First-principles data

formula  symmetry  theory  formation energy [eV per atom]
tetragonal Ti3Ru  P4/mmm  DFT (LDA)  -0.36